DFT results

r2SCAN predicts that a dilute solid solution of beryllium in Ti5Al2C3 (titanium aluminum carbide) in No. 166 has a ΔH_sol(Be on C site) of 2.38 eV, a solution energy of Be on the C site at saturation of 2.63 eV and a volume change per Be atom substituting for C of 6.0 Å^3.